Compound & Symmetry & Theory & Shear modulus [GPa] & Young's modulus [GPa] \\
\hline
monoclinic Au$_2$P$_2$RbSb & C2/c & r²SCAN+rVV10 & 14.3 & 38.3 \\
trigonal C$_6$Cl$_8$Mg$_3$Na$_2$ & P$\bar{3}$m1 & r²SCAN+rVV10 & 25 & 63 \\